Q: What does RPBE//rev-vdW-DF2 give for the reaction Ru(dmbd)* → Ru(CH3C(CH)C(CH2)CH3)* + H* on Ru(10-15) (dmbd: 2,3-dimethylbutadiene)?
A: The E_TS − E_IS, with the adsorbed reactant as initial state is 0.78 eV.

Task: estimate the RPBE//rev-vdW-DF2 result for the dissociation step *SiH₃SiH₂ → *SiH₃ + *SiH₂ on the (111) facet of Mo.
Answer: E_TS − E_IS, with the adsorbed reactant as initial state 0.20 eV